DFT results

Calculations on VSnKSe₄ (Pm) with r2SCAN+rVV10 yield a sizes of spin moments (with spin-orbit coupling, V) of 1.75 μB.
With r2SCAN+rVV10, we obtain for La₄NaSe₅ (I4/m) a states at the Fermi level per eV per atom of its element (La 5d) of 0.75, a states at the Fermi level per eV per atom of its element (La 4f) of 0.15 and a states at the Fermi level per eV per atom of its element (Se 4p) of 0.051.